DFT results

tetragonal KB5C (space group P4mm), (100) facet; r²SCAN; specific surface energy 2.50 J/m²
rhombohedral Au2ScInO4 (space group R-3m), (10-14) facet; r2SCAN+rVV10; specific surface energy 0.98 J/m²
trigonal KY2AuO4 (space group P-3m1), (0001) facet; r²SCAN (remark: may be polar); specific surface energy 1.79 J/m²
triclinic MoCd8As15 (space group P1), (01-1) facet; r2SCAN+rVV10 (remark: perhaps lowered by a distortion); specific surface energy 0.65 J/m²
orthorhombic Al2SiSe (space group Pna21), (210) facet; r²SCAN; specific surface energy 0.72 J/m²
trigonal Ra6AgS5 (space group P-3m1), (01-12) facet; r2SCAN+rVV10; specific surface energy 0.56 J/m²
cubic Mo2ReAl (space group Fm-3m), (331) facet; r²SCAN; specific surface energy 2.49 J/m²
Nb2Ga2GeSi (space group Amm2), (001) surface; r²SCAN; specific surface energy 1.45 J/m²
rhombohedral Sc2HfTaOs4 (space group R-3m), (01-18) facet; r²SCAN; specific surface energy 2.83 J/m²
cubic Rh2ZnAl (space group Fm-3m), (111) facet; r²SCAN; specific surface energy 2.45 J/m²
monoclinic La7Sc8ThO24 (space group Pm), (10-1) facet; r²SCAN; specific surface energy 1.15 J/m²
MnP-type palladium monosilicide (space group Pnma), (012) facet; r²SCAN; specific surface energy 1.25 J/m²